Calculated properties

At the vdW-DF-cx level, Sc<sub>3</sub>H<sub>2</sub>FBr<sub>3</sub>I<sub>3</sub> (Cm) shows an energy of mixing from ScHBrI and ScFBrI in the R3m structure of -0.960 meV/atom.